Calculated properties

Al [Fm-3m], decohesion at a (111) layer of molybdenum atoms substituting for aluminum, Γ_Mo = 3.63 nm⁻² (1 per 4 primitive 2D cells), cell charge q = 0, cleaved between atomic planes spaced by 2.30 Å by RPBE on rescaled r2SCAN geometries (remark: not checked against measurements) => relaxed work of separation (both faces together) 1.783 J/m²
Cu [Fm-3m], decohesion at a (111) layer of lead atoms substituting for copper, Γ_Pb = 4.52 nm⁻² (1 per 4 primitive 2D cells), cell charge q = 0, cleaved between atomic planes spaced by 2.06 Å by PBEsol on rescaled r2SCAN geometries (remark: not checked against measurements) => relaxed work of separation (both faces together) 1.493 J/m²
Co [P63/mmc], decohesion at a (0001) layer of beryllium atoms substituting for cobalt, Γ_Be = 4.78 nm⁻² (1 per 4 primitive 2D cells), cell charge q = 0, cleaved between atomic planes spaced by 1.98 Å by RPBE on rescaled PBEsol geometries (remark: not checked against measurements) => relaxed work of separation (both faces together) 3.74 J/m²
Si [Fd-3m], (111) cleavage, interlayer spacing 2.36 Å at the cleavage plane by r2SCAN+rVV10 on r2SCAN geometries (remark: not checked against measurements) => relaxed work of separation (both faces together, in the 1×1 cell) 3.40 J/m², rigid work of separation (both faces together, unrelaxed) 3.46 J/m², peak traction (in rigid separation, estimated at r2SCAN's peak opening) 22.8 GPa